Calculated properties

When K6Si10O23 (space group Amm2) is calculated with r2SCAN meta-GGA, the bulk modulus is 38 GPa.
When In₂SrO₄ (space group Fd3̄m) is calculated with r2SCAN meta-GGA, the formation energy is -2.18 eV/atom.
When InRb₂Ge₄As₇ (space group P2₁/m) is calculated with r2SCAN+rVV10, the volume is 26.4 Å³/atom.
When Fe₂DyB₂ (space group Fddd) is calculated with r2SCAN meta-GGA, the shear modulus is 63 GPa and the Young's modulus is 168 GPa.
When K2Ga(CO3)(PO4) (space group P21/m) is calculated with r2SCAN meta-GGA, the net magnetic moment is 0.00 μB/atom.
We ran HSE06 hybrid DFT on YBO₂Se (space group Cmc2₁) and found that its calculated least direct gap is 3.84 eV.
We ran r2SCAN meta-GGA on the (1 0 0) face of VZn₂N₃ (space group Cmc2₁) and found that its ionization energy is 5.43 eV.
We ran r2SCAN meta-GGA on the (100) surface of NiGa5 (space group I4/mcm) (no spin) and found that its work function is 4.49 eV.
We ran r2SCAN meta-GGA on the (3 3 1) face of Pd₆La₂H (space group Fm3̄m) and found that its work function is 3.31 eV.
When the (0 0 1) face of Ni₁₂Fe₃Nb (space group P4/mmm) is calculated with r2SCAN meta-GGA, the surface energy is 2.47 J/m2.
When In₄RhCa (space group Pmma) is calculated with r2SCAN meta-GGA, the spin polarisation of the current, negative for the minority spin is 0.00 %, the lowest plasma frequency of any direction is 3.06 eV, the highest plasma frequency of any direction is 4.44 eV, the resistivity times mean free path is 29.5 10⁻¹⁶ Ω m², the resistivity times mean free path, along the best axis is 20.2 10⁻¹⁶ Ω m² and the resistivity times mean free path, along the worst axis is 41.5 10⁻¹⁶ Ω m².
When YTe₃ (space group Cmcm) is calculated with phonons alone in PBEsol, at 300 K, the mean free path of electrons at 300 K is 11.8 nm.
We ran Meep, on r2SCAN with the gap of HSE06 on ScGa3N4 (space group Cm) and found that its efficiency of a flat lens's zone at 532 nm is 51.8 %.
When Sr₃P₂ (space group I4̄2d) is calculated with r2SCAN meta-GGA, the lattice thermal conductivity in its best direction at 300 K by the Boltzmann equation in r2SCAN is 1.21 W/(m K).
We ran Boltzmann equation in r2SCAN+U on FeS2O6 (space group P-1) (remark: without scattering by spins) and found that its ratio of the lattice thermal conductivity in r2SCAN+U at 300 K in the best direction to that in the worst is 1.57, its lattice thermal conductivity in r2SCAN+U at 300 K in the worst direction is 1.67 W/(m K) and its mean lattice thermal conductivity at 300 K by the Boltzmann equation in r2SCAN+U is 2.08 W/(m K).
We ran r2SCAN+rVV10 on CoCsP (space group P4/nmm) and found that its net magnetic moment is 0.19 μB/atom.
We ran r2SCAN+rVV10 on HgBa₂I₆ (space group P2₁/c) and found that its formation energy is -1.49 eV/atom.
We ran a learned potential on Ag₂PdY (space group I4/mmm) (pair: Ag Pd) and found that its cost of the cheapest exchange of two atoms by a learned potential, in cells that it relaxed and DFT didn't is 0.33 eV and its height of the lowest other order in the smallest cells, or in any if it lies clearly below the crystal, by a learned potential, in cells that it relaxed and DFT didn't is 51 meV per atom.
We ran r2SCAN+rVV10 on Al2TeSe2 (space group I41md) and found that its lattice thermal conductivity in its best direction at 300 K by the Boltzmann equation in r2SCAN is 3.97 W/(m K).
When Zn2Sn3O8 (space group C2/m) is calculated with r2SCAN meta-GGA, the net magnetic moment is 0.00 μB/atom.
We ran r2SCAN meta-GGA on HgCuAgGeTe₄ (space group I4̄) and found that its volume is 30.4 Å³/atom.
We ran HSE06 hybrid DFT on IrP₃O₉ (space group P1̄) and found that its formation energy is -1.91 eV/atom.
When AgZn2InTe4 (space group I-42m) is calculated with ensemble Monte Carlo (on r2SCAN's valleys corrected by HSE06), the mean velocity of electrons over their first 50 nm at 100 kV/cm is 4.10 10⁷ cm/s and the drift velocity of electrons at 100 kV/cm is 0.46 10⁷ cm/s.
We ran HSE06 hybrid DFT on CdTeO₄ (space group Pbcn) and found that its calculated band gap is 2.80 eV.
We ran isotropic Eliashberg theory in r2SCAN on Mo3Al2Si4 (space group C2) and found that its superconducting temperature by isotropic Eliashberg theory is 0.6 K.
When NaGe₃SbTe₅ (space group R3m) is calculated with HSE06 hybrid DFT, the calculated band gap is 1.12 eV.
When Hf4CO (space group P21/c) is calculated with r2SCAN meta-GGA, the ratio of the second-greatest to the greatest of the three principal plasma energies is 0.68, the share of sunlight that a flat surface absorbs is 49 %, the transmittance of daylight through a film 200 nm thick is 0.00 %, the plasmonic quality −ε1/ε2 at 555 nm is 0.00, the reflectance at 555 nm is 42 % and the contrast of the reflectance between polarisations at 555 nm is 13 points.
We ran r2SCAN meta-GGA on RuCoSe₄ (space group P2₁/c) and found that its density is 7.54 g/cm³, its energy above competing phases is 22 meV/atom, its cohesive energy is 3.93 eV/atom and its states at Fermi level is 0.25 per eV per atom.
We ran Boltzmann equation in PET-OMat, on a structure that the potential relaxed and DFT didn't on Cr₂MgO₄ (space group Fd3̄m) (temperature: 300) and found that its share of the lattice thermal conductivity that is tunnelling between modes at 300 K by the Boltzmann equation in a learned potential is 1.00 %, its share of the heat-carrying phonons' scattering that is by four-phonon collisions at 300 K by the Boltzmann equation in a learned potential is 2.0 %, its free path beyond which half of the heat is carried at 300 K by the Boltzmann equation in a learned potential is 172.6 nm, its lattice thermal conductivity along a at 300 K by the Boltzmann equation in a learned potential is 51.43 W/(m K), its lattice thermal conductivity along b at 300 K by the Boltzmann equation in a learned potential is 51.43 W/(m K) and its lattice thermal conductivity along c at 300 K by the Boltzmann equation in a learned potential is 51.43 W/(m K).
When Fe2Co2Ge (space group R-3m) is calculated with r2SCAN meta-GGA, the formation energy is -0.13 eV/atom.
We ran r2SCAN+rVV10 on the (11-1) surface of AgSn2As3 (space group Cc) and found that its surface energy is 0.65 J/m2.
When SnPtO₄ (space group I4₁md) (temperature: 300) is calculated with HSE06 hybrid DFT, the lattice thermal conductivity along c at 300 K by the Boltzmann equation in HSE06 is 48.51 W/(m K).